* half-Heusler TiCoSb [F-43m]: r2SCAN orientationally averaged static dielectric constant ε(0) 29.4, mean polar phonon frequency 41 meV, mean phonon frequency 26 meV
* Ag₃GeF₇ [No. 8], n-type carriers: r2SCAN with spin–orbit coupling Seebeck coefficient (1e+18 cm⁻³ doping, 900 K) -561 uV/K, Seebeck coefficient (1e+19 cm⁻³ doping, 900 K) -371 uV/K, Seebeck coefficient (1e+20 cm⁻³ doping, 900 K) -184 uV/K